{"compound": "α-cristobalite SiO2 (101) with silanol number αOH = 4.9 nm⁻² (single silanols)", "system": "C atom (in C12H14O3Y; bonded to H, O and 2 C) of the adsorbed product of the step O-Y(MeCp)2* + O3 → O-Y(MeCp)(MeCpO3)* (earlier: Y(MeCp)3 binds at O-H and loses MeCp as MeCpH), coverage 0.61 × 10¹⁴ cm⁻²", "method": "PBEsol ΔSCF on r2SCAN+rVV10 geometries", "remark": "not checked against measurements; the product may have lower forms", "core-level C 1s binding-energy shift (relative to C bonded to H, 2 C and Y in gaseous Y(MeCp)3, C-C 1.41 Å, C-Y 2.72 Å) [eV]": 2.24}